Calculated properties

Within PBEsol, CaCl2-type CaBr2 (Pnnm) (-0.5% uniaxial strain along [010]) (remark: doubtful) is found to have a hole mass (harmonic mean over directions) of 0.860 m_e.
trigonal GeSiC2 (P3m1) ((11-20)-plane biaxial strain: +3.6%) was studied in MACE-MPA-0 (machine-learned potential), where its lowest optical phonon at the zone centre (negative if imaginary) equals 189.3 cm⁻¹.
cubic NaLuPd6O8 (Pm-3) was studied in PBEsol, where its volume equals 12 Å³/atom.
Within rev-vdW-DF2, W4Mo (R-3m) is found to have an energy of formation of 0.0 eV/atom.
Within LDA, hexagonal WMoO2S2 (P-6m2) (at p = 4 GPa) is found to have a density of states within about 0.2 eV of the Fermi level of 0.125 states/eV per atom.
Within r2SCAN, rhombohedral SrLi2Ga (R-3m) is found to have a density of 2.919 g/cm³, a mean distance to the nearest neighbour of 2.826 Å, a lattice constant a of 4.585 Å, a lattice constant c of 16.05 Å and a mean distance from the Li site to its 6 nearest neighbours of 2.775 Å.
monoclinic Ti2NbCo4Al5 (Pm) ((100)-plane biaxial strain: -2.25%) was studied in r2SCAN, where its density of states within about 0.4 eV of the Fermi level equals 0.698 states/eV per atom.
orthorhombic MnFePtCo (Pmmm) ((100)-plane biaxial strain: +0.5%) was studied in PBEsol, where its density of states within about 0.4 eV of the Fermi level equals 1.148 states/eV per atom and its largest spin moment on one atom equals 2.739 μB.
orthorhombic Sr2ZrTiO6 (Amm2) was studied in MACE-MPA-0 (machine-learned potential) (remark: without LO-TO splitting), where its top optical phonon equals 770 cm-1.
Within PBE, YSc2GaN4 (P2/m) is found to have an energy of formation of -1.3 eV/atom.
Within HSE06@PBE, rhombohedral In7Te10 (R32) ((11-20)-plane biaxial strain: +2.4%) is found to have a theoretical smallest direct gap of 1.704 eV.
PtNi3Si4 (R3) was studied in LDA, where its density of states within about 0.2 eV of the Fermi level equals 0.370 states/eV per atom.